DFT results

Compound  Symmetry  Method  Change in cohesive energy on going from DFT to diffusion QMC [eV per atom]
zirconium nitride fluoride  P21/c, no. 14  diffusion Monte Carlo on cohesion (with LDA's fixed nodes, against r²SCAN)  0.08
K2TeBr4  I4/mmm, no. 139  diffusion Monte Carlo on cohesion (with LDA's fixed nodes, against r²SCAN+rVV10)  -0.05
tricalcium aluminate  I4/mmm, no. 139  diffusion Monte Carlo on cohesion (with LDA's fixed nodes, against r²SCAN)  -0.09
Rb2CaF4  I4/mmm  diffusion Monte Carlo on cohesion (with LDA's fixed nodes, against r²SCAN+rVV10)  -0.13
lithium metasilicate  Cmc21, no. 36  diffusion Monte Carlo on cohesion (with LDA's fixed nodes, against r²SCAN)  0.06
SrS2  I4/mcm  diffusion Monte Carlo on cohesion (with LDA's fixed nodes, against r²SCAN)  -0.05
jadeite (NaAlSi2O6)  C2/c  diffusion Monte Carlo on cohesion (with LDA's fixed nodes, against r²SCAN)  0.06
cyclodecasulfur (sulfur)  -  diffusion Monte Carlo on cohesion (with LDA's fixed nodes, against r²SCAN+rVV10)  -0.24
BaSrAlSbO6  F-43m, no. 216  diffusion Monte Carlo on cohesion (with LDA's fixed nodes, against r²SCAN)  -0.07
NaBeAsO4  I-4  diffusion Monte Carlo on cohesion (with LDA's fixed nodes, against r²SCAN+rVV10)  -0.10
TeF6  Pnma  diffusion Monte Carlo on cohesion (with LDA's fixed nodes, against r²SCAN+rVV10)  -0.33
As2TeSe2  P21/c, no. 14  diffusion Monte Carlo on cohesion (with LDA's fixed nodes, against r²SCAN+rVV10)  -0.14
YAlSe3  Ama2, no. 40  diffusion Monte Carlo on cohesion (with LDA's fixed nodes, against r²SCAN+rVV10)  -0.09
ordered Sb2Se2.625S0.375  P-1, no. 2  diffusion Monte Carlo on cohesion (with LDA's fixed nodes, against r²SCAN+rVV10)  -0.23
lithium hexafluorophosphate  R-3, no. 148  diffusion Monte Carlo on cohesion (with LDA's fixed nodes, against r²SCAN+rVV10)  -0.01
ZrSeS  P21/m  diffusion Monte Carlo on cohesion (with LDA's fixed nodes, against r²SCAN+rVV10)  -0.12
downeyite (selenium dioxide)  -  diffusion Monte Carlo on cohesion (with LDA's fixed nodes, against r²SCAN)  -0.12
orthorhombic MgB12C2  -  diffusion Monte Carlo on cohesion (with LDA's fixed nodes, against r²SCAN)  -0.15
sodium telluride  Fm-3m, no. 225  diffusion Monte Carlo on cohesion (with LDA's fixed nodes, against r²SCAN+rVV10)  0.01
low clinoenstatite magnesium metasilicate  -  diffusion Monte Carlo on cohesion (with LDA's fixed nodes, against r²SCAN)  0.01
N-melilite (Y2Si3O3N4)  -  diffusion Monte Carlo on cohesion (with LDA's fixed nodes, against r²SCAN)  0.08
YAlTeO6  P-31c, no. 163  diffusion Monte Carlo on cohesion (with LDA's fixed nodes, against r²SCAN+rVV10)  -0.26
Ba3As14  P21/c, no. 14  diffusion Monte Carlo on cohesion (with LDA's fixed nodes, against r²SCAN)  -0.05
Ba3Y2O6  I4/mmm, no. 139  diffusion Monte Carlo on cohesion (with LDA's fixed nodes, against r²SCAN)  0.02